Calculated properties

compound; space group; system; theory; result
tetragonal MnTaTi2; I4/mmm; -; PET-OMat-S (machine-learned potential); incompressibility 155 GPa
rhombohedral Ta5CN4; R-3m; at 3 gigapascals; r2SCAN; V/N 10.7 Å³ per atom